First-principles data

anatase TiO2:Dy,H (1 Dy replacing Ti, 1 interstitial H, 8-formula-unit cell), most stable of the configurations tested, unstressed, P1 space group | r²SCAN+rVV10 (remark: not checked against measurements) | Dy-site ECoN: 5.8 | largest deviation of Dy from its ideal lattice site: 0.07 Å | largest deviation of O from its ideal lattice site: 0.80 Å | average bond length at the H sites: 0.973 Å | shortest bond distance involving hydrogen: 0.973 Å | H-site ECoN: 1